The recoil ejection of SiI from the surface of H-passivated Si(111) (one H per top-layer Si) after substitution of I for H at 5.2 nm⁻² (SiI recoiling as a unit along the outward normal, bound to the surface by 3 Si–Si bonds, its Si initially 2.45 Å below the uppermost atom, 1.15 nm² supercell at 0 K) was studied in DFT-r2SCAN (remark: on a coarse k-mesh that may miss the band edges), where its calculated band gap of the slab (before the kick) equals 1.16 eV.

The recoil ejection of HfF4 from the surface of amorphous HfO$_{2}$ with 6.7 OH per nm², then with OH replaced by F at 6.7 per nm² (outward-normal kick to the whole HfF$_{4}$ group incl. shared ligands, 2 Hf-O and 3 F-Hf bonds to the surface, Hf 1.90 Å below the highest atom, 1.19 nm² cell, 0 K) was studied in DFT-r2SCAN (remark: a learned potential made the glass; on a coarse k-mesh that may miss the band edges), where its calculated band gap of the slab (before the kick) equals 4.32 eV.